compound  system  method  remark  ΔE$_{seg}$, most stable site, referenced to the like site in bulk TiSi$_{2}$ (negative for binding) [eV]
substitutional Ta on Si sites at the (131) twin boundary in C54 TiSi$_{2}$  1.37 solute atoms per nm², with a the shortest axis and c the longest  RPBE  not checked against measurements  -0.95